Calculated properties

crystal & symmetry & system & functional & remark & result \\
\hline
diamond cubic Si & Fd-3m & Te on Si's site next to interstitial Cl, charge +1, C1 but nearly Cs symmetry & RPBE at r2SCAN's lattice & may depend on the cell's size and k-points & Cl-Si bond distance at the defect site 2.098 Å \\
am-SiO₂ with a surface OH concentration of 4.1 per nm² & - & Cl atom (in ClH2OSi; bonded to Si; accepting an H bond from O) of the adsorbed product of the step O-SiHCl2* + H2O → O-SiHCl(OH)* + HCl (earlier: SiHCl3 binds at O-H and loses Cl as HCl), θ = 0.69 nm⁻² & r2SCAN+rVV10 & one small patch, and a learned potential made the glass; the surface is metastable, as it has a lower form; the product may have lower forms & d(Cl–Si) 2.07 Å; accepted H-bond length (H···acceptor, O donor) 2.25 Å; height along the surface normal, measured from the adsorbate-free slab's topmost heavy atom 0.3 Å \\
bare RuAl(110) & - & Cl atom (in Cl2Si; bonded to Si; one of 2 alike) of reacted Si2Cl6 (split into Cl3Si2 (on Ru) and 3 × Cl (on Al and Ru)), coverage 1.00 per nm² & r2SCAN+rVV10 & other products may be lower & d(Cl–Si) 2.10 Å; height along the surface normal, measured from the adsorbate-free slab's topmost heavy atom 3.3 Å \\
0.25 ML O(hcp)/Ru(0001)-(2×2) & - & Cl atom (in C3H7ClSi; bonded to Si, and to Ru of the surface) of reacted Si(nPr)Cl3 (split into C3H7ClSi (on O and Ru) and 2 × Cl (on Ru)), θ = 0.99 nm⁻² & r2SCAN+rVV10 & other products may be lower & d(Cl–Si) 2.25 Å; Cl(adsorbate)-Ru(surface) bond distance 2.55 Å; height along the surface normal, measured from the adsorbate-free slab's topmost heavy atom 1.3 Å \\
bare Rh(111) & - & Cl atom (bonded to Si, and to Rh of the surface; one of 3 alike) of intact adsorbed SiCl4, coverage 1.01 per nm² & r2SCAN+rVV10 & at best metastable, as a reacted form is lower & d(Cl–Si) 2.03 Å; Cl(adsorbate)-Rh(surface) bond distance 2.77 Å; height along the surface normal, measured from the adsorbate-free slab's topmost heavy atom 2.8 Å \\
Al₂O₃(0001) (α phase, clean surface) & - & Cl atom (bonded to Si, and to Al of the surface) of intact adsorbed SiCl4, θ = 0.73 nm⁻² & r2SCAN+rVV10 & at best metastable, as a reacted form is lower & d(Cl–Si) 2.09 Å; Cl(adsorbate)-Al(surface) bond distance 2.48 Å; height along the surface normal, measured from the adsorbate-free slab's topmost heavy atom 2.7 Å \\
bare (0001) face of beta-Si₃N₄ & - & Cl atom (in Cl3Si; bonded to Si; one of 2 alike) of reacted SiCl4 (split into Cl3Si (on N and Si) and Cl (on Si)), θ = 0.67 nm⁻² & r2SCAN+rVV10 & the surface is metastable, as it has a lower form; other products may be lower & d(Cl–Si) 2.00 Å; height along the surface normal, measured from the adsorbate-free slab's topmost heavy atom 1.7 Å \\
am-InGaZnO₄ with a surface OH concentration of 6.9 per nm² & - & Cl atom (bonded to Si; accepting an H bond from O; one of 3 alike) of intact adsorbed SiCl4, θ = 0.86 nm⁻² & r2SCAN+rVV10 & one small patch, and a learned potential made the glass; the surface is metastable, as it has a lower form; at best metastable, as a reacted form is lower & d(Cl–Si) 2.17 Å; accepted H-bond length (H···acceptor, O donor) 2.45 Å; height along the surface normal, measured from the adsorbate-free slab's topmost heavy atom 1.0 Å \\
pristine (010) facet of Pnma NiSi (smallest lattice constant b) & - & Cl atom (bonded to Si of the surface) of reacted SiH3Cl (split into SiH3 (on Ni and Si) and Cl (on Si)), θ = 0.89 nm⁻² & r2SCAN+rVV10 & the thin slab distorts; the surface is metastable, as it has a lower form; other products may be lower & Cl(adsorbate)-Si(surface) bond distance 2.11 Å; height along the surface normal, measured from the adsorbate-free slab's topmost heavy atom 2.1 Å \\
Ir(111)-(2×2)-O (θ = 1/4, fcc sites) & - & Cl atom (bonded to Si, and to Ir of the surface) of intact adsorbed SiMe3Cl, θ = 0.98 nm⁻² & r2SCAN+rVV10 & at best metastable, as a reacted form is lower & d(Cl–Si) 2.15 Å; Cl(adsorbate)-Ir(surface) bond distance 2.53 Å; height along the surface normal, measured from the adsorbate-free slab's topmost heavy atom 1.3 Å \\